Computed values

Q: What does rev-vdW-DF2//r2SCAN+rVV10 give for (cyclopentadienyl)trimethoxohafnium adsorbed on a full inhibitor layer of acetic acid (bound by AcOH + OH* → C2H3O2* + H2O; 6.7 per nm²), less one molecule per cell, on a-HfO2 with a surface OH coverage of 6.7 per nm² (cell footprint 1.19 nm²) (remark: not checked against measurements; includes a rearrangement of the surface; one patch of a glass that a learned potential made)?
A: The non-dissociative adsorption energy (negative if bound) is -0.64 eV.

Q: What does transition-state theory on optB88-vdW//r2SCAN+rVV10 give for the reaction [C4H9S]* + Si2Cl6 → Cl* + [C4H9S]Si(SiCl3)Cl2 at a full inhibitor layer of butanethiol (bound by BuSH → C4H9S* + ½ H2; 5.6 per nm²), less one molecule per cell, on bare TiN(100) (1.78 nm² cell, gas at 10 Pa) (remark: not checked against measurements; other bonds change too; the reference layer relaxed to a lower form; with estimated vibrations)?
A: The log10 of the rate constant of the reverse reaction in s⁻¹ at 400 °C is 1.1.